MACE-MPA-0+D3(BJ) (machine-learned potential) predicts that Pb substituting for Cu in stannite Cu2CdSnSe4 in I-42m (1 in 8) has a substitution energy of 0.60 eV. PBEsol predicts that a substitutional rhodium impurity at the zinc site in rock-salt zinc(II) oxide (1/16 substitution) has a substitution energy of 3.30 eV.